Crystal & Space group & Method & Result \\
\hline
chromium aluminium carbide (Cr2AlC) & #166 & DFT-r2SCAN & Cr c-axis RMS displacement at 298 K 0.061 angstrom; root-mean-square displacement of chromium perpendicular to the c axis at 298 K 0.060 angstrom; Al c-axis RMS displacement at 298 K 0.067 angstrom; root-mean-square displacement of aluminum perpendicular to the c axis at 298 K 0.087 angstrom; C c-axis RMS displacement at 298 K 0.072 angstrom; root-mean-square displacement of carbon perpendicular to the c axis at 298 K 0.063 angstrom \\
ZnAlCrO4 & #74 & r²SCAN+U & rms displacement of Zn along the a axis at 298 K 0.067 angstrom; rms displacement of Zn along the b axis at 298 K 0.067 angstrom; Zn c-axis RMS displacement at 298 K 0.066 angstrom; rms displacement of Al along the a axis at 298 K 0.056 angstrom; rms displacement of Al along the b axis at 298 K 0.062 angstrom; Al c-axis RMS displacement at 298 K 0.058 angstrom \\
Ca2Fe2O7 & Imma & r²SCAN+U & rms displacement of Ca along the a axis at 298 K 0.076 angstrom; rms displacement of Ca along the b axis at 298 K 0.091 angstrom; Ca c-axis RMS displacement at 298 K 0.120 angstrom; rms displacement of Fe along the a axis at 298 K 0.059 angstrom; rms displacement of Fe along the b axis at 298 K 0.058 angstrom; Fe c-axis RMS displacement at 298 K 0.058 angstrom \\
LiRhS4 & #14 & DFT-r2SCAN & rms displacement of S along the a axis at 298 K 0.075 angstrom; rms displacement of S along the b axis at 298 K 0.077 angstrom; S c-axis RMS displacement at 298 K 0.075 angstrom \\